1. F-covered AlN(0001) (3 F per 4 topmost Al), surface Al atom (bonded to 3 N and F; 1.8 Å below the adsorbate-free surface's top heavy atom) beside intact adsorbed pyridine, adsorbed at an areal density of 1.00/nm²: r²SCAN ΔSCF on r²SCAN+rVV10 geometries (remark: its lab check passed, but had no case like this; the slab has an unscreened polarization field; the slab's own field lowers the top's lines by roughly 0.55 eV against the substrate's; a bond of the surface opens) Al 2p3/2 binding energy shift relative to the substrate peak 0.77 eV, initial-state contribution to the Al 2p3/2 core-level shift relative to the substrate peak 0.48 eV